Simulation summary

Hf$_{2}$TiNbN$_{4}$ (Cmmm, #65), biaxial ε$_{∥}$ = +1%, (001) plane / GGA-PBEsol / density of states within about 0.2 eV of the Fermi level: 0.403 states/eV per atom / energy relative to the unstrained cell: 3.614 meV/atom / mean in-plane stress, positive in tension: 5.711 GPa